Computed values

A substitutional Br impurity at the At site (BrAt) (22-fold site) in BaH₂At in Cm (1 out of 8) was studied in OFR2 (remark: doubtful: it includes the strain energy of another functional's geometry), where its substitution energy equals -0.7 eV.
Within HSE06+D3(BJ), a substitutional Nb impurity at the Mo site (NbMo) (site 3 of 3) in WMo₃S₂Te₆ in Pm (1 out of 6) is found to have a substitution energy of -1.0 eV.